compound & symmetry & case & method & result \\
\hline
magnesium lead tin telluride MgPbSn$_2$Te$_4$ & P2/m & +1.5% biaxial strain in the (001) plane & r2SCAN & first-shell Pb bond distance (max.) 3.218 angstrom; ε$_{zz}$ (z normal to the (001) plane) -1.440 % \\
Sn3PbSi2 & Imm2 & +2.4% biaxial strain in the (100) plane & r2SCAN & first-shell Pb bond distance (max.) 2.891 angstrom; ε$_{zz}$ (z normal to the (100) plane) -1.448 % \\
orthorhombic PbCsBr$_3$ & - & +2.4% uniaxial strain along [100] & r2SCAN & first-shell Pb bond distance (max.) 3.238 angstrom; average transverse strain -0.746 % \\
strontium calcium lead telluride Sr$_2$CaPbTe$_4$ & P2/m & +0.5% uniaxial strain along [001] & r2SCAN & first-shell Pb bond distance (max.) 3.281 angstrom; average transverse strain -0.145 % \\
CaZrPbO5 & P-1 & -1.2% uniaxial strain along [100] & r2SCAN & first-shell Pb bond distance (max.) 2.365 angstrom; average transverse strain 0.409 % \\
CdPb$_3$SSe$_3$ & Imm2 & -1% biaxial strain in the (001) plane & r2SCAN+rVV10 & first-shell Pb bond distance (max.) 3.013 angstrom; ε$_{zz}$ (z normal to the (001) plane) 0.560 % \\
PbSnGe$_3$Si$_3$ & Pm & +1% biaxial strain in the (001) plane & r2SCAN & first-shell Pb bond distance (max.) 2.834 angstrom; ε$_{zz}$ (z normal to the (001) plane) -0.477 % \\
lead chloride PbCl$_2$ & P2$_1$/m & +0.5% biaxial strain in the (100) plane & HSE06 & first-shell Pb bond distance (max.) 3.111 angstrom; ε$_{zz}$ (z normal to the (100) plane) -0.492 % \\